First-principles data

DFT (r2SCAN) predicts that BaSrTa2N2O4 in Cm has an average distance from Sr to its 12 nearest neighbors of 2.885 Å and an average distance from Ba to its 12 nearest neighbors of 2.886 Å.
DFT (PBEsol) predicts that Sr3EuMg4Bi8 in Amm2 has an average distance from Sr to its 12 nearest neighbors of 3.628 Å.